First-principles data

1. Cr₅W (Cmmm): r²SCAN+rVV10 density of states within about 0.4 eV of the Fermi level 0.652 states/eV per atom
2. MoWNi6 (P4/mmm), 1 + 1 superlattice: r2SCAN density of states within about 0.4 eV of the Fermi level 1.472 states/eV per atom
3. Ni₂Nb (Fd3̄m): HSE06 density of states within about 0.4 eV of the Fermi level 1.124 states/eV per atom
4. SrIrO3 (Cmcm): vdW-DF-cx density of states within about 0.4 eV of the Fermi level 0.506 states/eV per atom, spin polarisation near the Fermi level -1.48 %, largest spin moment on one atom 0.101 μB
5. GaCuAgSc (F4̄3m): v2-sregTM density of states within about 0.4 eV of the Fermi level 0.361 states/eV per atom
6. molybdenum phosphide (MoP) (P6₃/mmc): HSEsol density of states within about 0.4 eV of the Fermi level 0.313 states/eV per atom
7. Ti2CrWMn2 (P4mm), 1 + 1 superlattice: SCAN density of states within about 0.4 eV of the Fermi level 0.572 states/eV per atom
8. RhNiCs₂S₄ (P2/m), superlattice with a 1 + 1 repeat: r²SCAN+rVV10 density of states within about 0.4 eV of the Fermi level 0.267 states/eV per atom, spin polarisation near the Fermi level 84.53 %, largest spin moment on one atom 0.978 μB
9. LuNiAl2 (Cmcm): r2SCAN density of states within about 0.4 eV of the Fermi level 0.389 states/eV per atom
10. In₂AuCuPd₆ (P1̄), superlattice with a 2 + 2 repeat: PBEsol density of states within about 0.4 eV of the Fermi level 0.435 states/eV per atom
11. ScCo2AlGa (Cmmm), 1 + 1 superlattice: WC density of states within about 0.4 eV of the Fermi level 0.712 states/eV per atom
12. AuPd₃NiFe (Pmmm), superlattice with a 1 + 1 repeat: r2SCAN density of states within about 0.4 eV of the Fermi level 0.705 states/eV per atom, spin polarisation near the Fermi level -53.87 %, largest spin moment on one atom 3.424 μB
13. AlGa₂BP₃Sb (P3m1), superlattice with a 1 + 1 repeat: revTPSS density of states within about 0.4 eV of the Fermi level 0.148 states/eV per atom
14. Au₂W₃Ta₃ (R32), superlattice with a 1 + 1 repeat: MS1 density of states within about 0.4 eV of the Fermi level 1.024 states/eV per atom
15. In₂Au₂Sb (P3̄m1): rMS-RPBEl density of states within about 0.4 eV of the Fermi level 0.388 states/eV per atom
16. Am₂O₂BrCl (P4mm), superlattice with a 1 + 1 repeat: r2SCAN (remark: doubtful) density of states within about 0.4 eV of the Fermi level 0.779 states/eV per atom, spin polarisation near the Fermi level 100 %
17. V6GaIr (F4132), 2 + 2 superlattice: OFR2 density of states within about 0.4 eV of the Fermi level 1.007 states/eV per atom
18. Pd₆TiHf (P4/mmm), superlattice with a 2 + 2 repeat: r2SCAN density of states within about 0.4 eV of the Fermi level 0.616 states/eV per atom
19. B2 CuPd: r2SCAN density of states within about 0.4 eV of the Fermi level 1.058 states/eV per atom
20. RuFeN₄ (P2₁2₁2), superlattice with a 2 + 2 repeat: LDA density of states within about 0.4 eV of the Fermi level 0.688 states/eV per atom
21. CoIr₂Mn (P4/mmm): PBEsol+SOC density of states within about 0.4 eV of the Fermi level 1.098 states/eV per atom, largest spin moment on one atom 2.399 μB, largest orbital moment on one atom, in size 0.058 μB
22. GaAlNi₃Ta (Pmmm), superlattice with a 2 + 2 repeat: r2SCAN density of states within about 0.4 eV of the Fermi level 0.643 states/eV per atom
23. Ni₄PdFe (P3̄m1), superlattice with a 1 + 1 repeat: MGGAC density of states within about 0.4 eV of the Fermi level 0.939 states/eV per atom, spin polarisation near the Fermi level -68.13 %, largest spin moment on one atom 2.969 μB
24. CuMg₂Sr (Cmcm): LDA density of states within about 0.4 eV of the Fermi level 0.555 states/eV per atom